## wurtzite GaN [P63mc], Au_Ga, charge -1, spin 1/2, about C3v symmetry, nucleus: Ga with 4 N at 1.88 to 1.96 Å, 3.21 Å from the atom with the most spin, mean of 6 alike
HSE results
⁶⁹Ga quadrupolar coupling constant C_Q: -17.3 MHz
quadrupolar asymmetry parameter η_Q: 0.13
integrated spin magnetization in the atom's Voronoi volume: -0.001 electrons
N_p↑ − N_p↓ in the atom's PAW sphere: -0.001 electrons